DFT results

[r2SCAN+rVV10] restructured pre-fluorinated monoclinic ZrO2(-111) carrying F, following adsorption of 1.5 HF molecules per nm², 1.33 nm² surface cell (remark: from a provisional projection): ICOHP_avg,before of retained O–Zr back bonds for surface O that ends up bonded to 1 added H = -4.63 eV, mean ICOHP of the intact O–Zr back bonds after modification, for surface O bonded to 1 added H = -3.05 eV